Computed values

GaN (space group #186), substitutional Ca on the Ga site at a pure-edge threading dislocation (b = a), Burgers vector 1/3⟨11-20⟩, line along [0001], glide plane (1-100), core structure: 8 ring, one defect per 10.4 Å of line; r2SCAN; nearest-neighbour distance of Ca in the bulk, charge state -1 2.22 angstrom; Löwdin charge of Ca in the bulk, charge state -1 1.83 e